Simulation summary

We ran DFT (r2SCAN) on CeRuC2 (space group No. 63) and found that its mass density is 8.24 g cm⁻³, its E_compound − E_competing phases is -42 meV per atom, its cohesion energy is 6.68 eV per atom and its total DOS at the Fermi energy is 0.49 per eV per atom.
When C15 ZrZn2 (space group No. 227) is calculated with DFT (r2SCAN), the mass density is 7.42 g cm⁻³, the E_compound − E_competing phases is -52 meV per atom, the cohesion energy is 3.25 eV per atom and the total DOS at the Fermi energy is 0.44 per eV per atom. In the lab, ZrZn2 (Fd-3m) shows a density of 7.16 g/cm³ (cubic).
When KZrVF7 (space group No. 52) is calculated with r2SCAN+U, the mass density is 3.72 g cm⁻³ and the E_compound − E_competing phases is 7 meV per atom.
When La3RhSn (space group No. 62) is calculated with DFT (r2SCAN), the mass density is 6.46 g cm⁻³, the E_compound − E_competing phases is 78 meV per atom, the cohesion energy is 4.83 eV per atom and the total DOS at the Fermi energy is 0.96 per eV per atom.
When Hf3Sn (space group No. 63) is calculated with DFT (r2SCAN), the mass density is 12.66 g cm⁻³, the cohesion energy is 5.84 eV per atom and the total DOS at the Fermi energy is 0.615 per eV per atom.
We ran r2SCAN+rVV10 on InGeBi (space group No. 62) and found that its mass density is 8.30 g cm⁻³, its E_compound − E_competing phases is 266 meV per atom, its cohesion energy is 2.84 eV per atom and its total DOS at the Fermi energy is 0.47 per eV per atom.
When ScTe5 (space group No. 63) is calculated with vdW-DF-cx, the mass density is 5.87 g cm⁻³, the E_compound − E_competing phases is 48 meV per atom and the total DOS at the Fermi energy is 0.28 per eV per atom.
When Hf8GeSi7 (space group No. 2) is calculated with DFT (r2SCAN), the mass density is 10.32 g cm⁻³, the E_compound − E_competing phases is 4 meV per atom, the cohesion energy is 6.30 eV per atom and the total DOS at the Fermi energy is 0.19 per eV per atom.
When Y2Al3 (space group No. 43) is calculated with DFT (r2SCAN), the mass density is 3.81 g cm⁻³, the E_compound − E_competing phases is 44 meV per atom, the cohesion energy is 4.30 eV per atom and the total DOS at the Fermi energy is 0.72 per eV per atom.
We ran DFT (r2SCAN) on Ho3AsS2 (space group No. 71) and found that its mass density is 8.09 g cm⁻³, its E_compound − E_competing phases is 0 meV per atom and its total DOS at the Fermi energy is 0.35 per eV per atom.
We ran DFT (r2SCAN) on Li3BaSn2 (space group No. 12) and found that its mass density is 4.38 g cm⁻³, its E_compound − E_competing phases is 45 meV per atom, its cohesion energy is 2.74 eV per atom and its total DOS at the Fermi energy is 0.29 per eV per atom.
We ran DFT (r2SCAN) on Hf4BN2 (space group No. 12) and found that its mass density is 12.70 g cm⁻³, its E_compound − E_competing phases is 61 meV per atom, its cohesion energy is 7.22 eV per atom and its total DOS at the Fermi energy is 0.30 per eV per atom.
We ran DFT (r2SCAN) on Na3InO3 (space group No. 2) and found that its mass density is 3.64 g cm⁻³, its E_compound − E_competing phases is 58 meV per atom and its cohesion energy is 3.62 eV per atom.
When AlTi3N4 (space group No. 221) is calculated with DFT (r2SCAN), the mass density is 5.08 g cm⁻³, the E_compound − E_competing phases is 169 meV per atom, the cohesion energy is 6.29 eV per atom and the total DOS at the Fermi energy is 0.37 per eV per atom.
We ran r2SCAN+rVV10 on MgHgZn2Se4 (space group No. 121) and found that its mass density is 5.62 g cm⁻³, its E_compound − E_competing phases is 29 meV per atom and its cohesion energy is 2.91 eV per atom.
We ran DFT (r2SCAN) on Sm5Pt2Te2 (space group No. 63) and found that its mass density is 9.27 g cm⁻³, its E_compound − E_competing phases is 48 meV per atom and its total DOS at the Fermi energy is 0.75 per eV per atom.
When Y3ScO6 (space group No. 148) is calculated with DFT (r2SCAN), the mass density is 4.80 g cm⁻³, the E_compound − E_competing phases is -5 meV per atom and the cohesion energy is 7.22 eV per atom.
When BeP2 (space group No. 15) is calculated with r2SCAN+rVV10, the mass density is 2.50 g cm⁻³, the E_compound − E_competing phases is -218 meV per atom and the cohesion energy is 4.06 eV per atom. Experiment gives BeP2 (phase not stated) a density of 2.49 g/cm³.
We ran DFT (r2SCAN) on CaSc2Pt3 (space group P4/mmm) and found that its mass density is 10.52 g cm⁻³, its E_compound − E_competing phases is -3 meV per atom, its cohesion energy is 5.75 eV per atom and its total DOS at the Fermi energy is 0.50 per eV per atom.
When TmPdGa (space group No. 62) is calculated with DFT (r2SCAN), the mass density is 10.14 g cm⁻³, the E_compound − E_competing phases is -42 meV per atom and the total DOS at the Fermi energy is 0.51 per eV per atom.
We ran DFT (r2SCAN) on MgAg5Al2 (space group Fmm2) and found that its mass density is 7.62 g cm⁻³, its E_compound − E_competing phases is 32 meV per atom and its total DOS at the Fermi energy is 0.26 per eV per atom.
We ran DFT (r2SCAN) on Cu6InO8 (space group Fm-3m) and found that its mass density is 5.42 g cm⁻³, its E_compound − E_competing phases is 15 meV per atom, its cohesion energy is 4.15 eV per atom and its total DOS at the Fermi energy is 0.15 per eV per atom.
We ran DFT (r2SCAN) on rock salt MnS and found that its mass density is 4.19 g cm⁻³, its E_compound − E_competing phases is 45 meV per atom and its cohesion energy is 4.17 eV per atom. In the lab, it shows a density of 3.99 g/cm³ (cubic, theoretical density) and a cohesive energy of 773.7 kJ/mol, or 4.009 eV per atom (298.15 K, atomisation enthalpy at 298 K).
When Ba2CuCr2F14 (space group No. 15) is calculated with r2SCAN+U, the mass density is 4.38 g cm⁻³ and the E_compound − E_competing phases is 41 meV per atom.
We ran DFT (r2SCAN) on WOsB2 (space group No. 38) and found that its mass density is 16.19 g cm⁻³, its E_compound − E_competing phases is 270 meV per atom, its cohesion energy is 7.17 eV per atom and its total DOS at the Fermi energy is 0.49 per eV per atom.
When SbTeSe3 (space group No. 11) is calculated with r2SCAN+rVV10, the mass density is 5.76 g cm⁻³, the E_compound − E_competing phases is 66 meV per atom, the cohesion energy is 2.77 eV per atom and the total DOS at the Fermi energy is 0.41 per eV per atom.
When BaIn4Se7 (space group No. 31) is calculated with r2SCAN+rVV10, the mass density is 5.34 g cm⁻³, the E_compound − E_competing phases is 33 meV per atom and the cohesion energy is 3.61 eV per atom.
We ran r2SCAN+rVV10 on SrNiSn2 (space group No. 63) and found that its mass density is 6.64 g cm⁻³, its E_compound − E_competing phases is -9 meV per atom, its cohesion energy is 3.99 eV per atom and its total DOS at the Fermi energy is 0.47 per eV per atom.
When Hf3MoC4 (space group No. 166) is calculated with DFT (r2SCAN), the mass density is 11.88 g cm⁻³, the E_compound − E_competing phases is 64 meV per atom, the cohesion energy is 7.70 eV per atom and the total DOS at the Fermi energy is 0.21 per eV per atom.
We ran DFT (r2SCAN) on Mg2InPN4 (space group No. 31) and found that its mass density is 4.38 g cm⁻³, its E_compound − E_competing phases is 8 meV per atom and its cohesion energy is 4.41 eV per atom.
We ran DFT (r2SCAN) on AuGaSn (space group No. 129) and found that its mass density is 9.69 g cm⁻³, its E_compound − E_competing phases is 51 meV per atom, its cohesion energy is 3.29 eV per atom and its total DOS at the Fermi energy is 0.33 per eV per atom.
We ran DFT (r2SCAN) on Tb2CuAl (space group No. 123) and found that its mass density is 7.64 g cm⁻³, its E_compound − E_competing phases is 36 meV per atom and its total DOS at the Fermi energy is 0.66 per eV per atom.